## gas-phase dissociation SnMe2(OMe)2 → SnMe2(OMe) + OCH3
PBE0-D3(BJ)//ωB97X-D3(BJ) results
remark: not checked against measurements
BDE(0 K): 3.24 eV